Simulation summary

A15 V3Ge [Pm-3n], Cu substituting for V, 1 in 24 / HSE06 / substitution energy: 0.66 eV
Sc2IrAg [P4/mmm, No. 123], ruthenium substituting for iridium, sublattice concentration 1/8 / PBEsol / substitution energy: 0.82 eV
VCr2Mn3 [P4/mmm], W substituting for Cr, 1 in 8 / r2SCAN / substitution energy: 0.00 eV
MgY2Te4 [I41/amd, No. 141], bismuth substituting for magnesium, sublattice concentration 1/4 / WC (remark: doubtful: it includes the strain energy of another functional's geometry) / substitution energy: 2.47 eV